DFT results

ordered WS1.5Te0.5, two-dimensional structure; HSE06; calculated widest gap in the density of states around E_F 2.111 eV; calculated gap between the highest occupied and lowest unoccupied levels 2.111 eV
MgZnIn2As2Se2 [Pm]; HSE06; density 4.857 g/cm³; average nearest-neighbor distance 2.548 Å; average nearest-neighbor distance around Zn (CN = 4) 2.535 Å; average nearest-neighbor distance around Mg (CN = 4) 2.601 Å